Simulation summary

U2Co3Si (space group P63/mmc), Ni substituting for Co, 16.7% Ni
functional: BEEF-vdW
density of states N(E) averaged over approximately EF ± 0.4 eV: 1.480 states/eV per atom
spin polarization P close to the Fermi level: 34.02 %

tetragonal Mn1 Sc2 Si2 Ti1 (space group P-4m2, #115), Fe-on-Mn substitution, 1 of 4 replaced
functional: GGA-PBEsol
ΔE_sub: -0.1 eV

(010) monoclinic As1 Ge1 W1 surface (space group C2/m, #12), film thickness 4.9 Å
functional: GGA-PBEsol
work function: 4.7 eV

Ag2ZnAsSe2S2 (space group C2)
functional: r²SCAN
density of states N(E) averaged over approximately EF ± 0.4 eV: 0.301 states/eV per atom
energy relative to the composition-weighted average of Ag2ZnAsS4 and Ag2ZnAsSe4 in their I-4 forms: 3.493 meV/atom